Simulation summary

clean W(110) surface versus an a-TiO<sub>2</sub> surface with 4.1 OH groups per nm², initial uptake of tetrakis(dimethylamido)hafnium with no inhibitor, gas-phase precursor at a pressure of 10 Pa | transition-state theory on rev-vdW-DF2//r2SCAN+rVV10 (no better than guessing on published processes) (remark: this method missed its lab check on sticking probabilities; first steps on ideal surfaces, not a film's selectivity; one patch of a glass that a learned potential made; this approach missed its lab check on selectivity; uptake on W(110) may be too high) | log10 of the uptake rate on W(110) over that on TiO2 (150 °C): 0.0 | log10 of the uptake rate on W(110) over that on TiO2 (250 °C): 0.0 | log10 of the uptake rate on W(110) over that on TiO2 (350 °C): 0.0